At the r2SCAN+U level, rhombohedral BaCo3(CO3)4 (R3) (remark: Some of its fitted couplings may be false, so none of these values can be relied on) shows a Curie Weiss temperature of -6.8 K.
At the r2SCAN+U+rVV10 level, monoclinic Mg5VCl12 (C2/m) shows a Curie Weiss temperature of -3.9 K.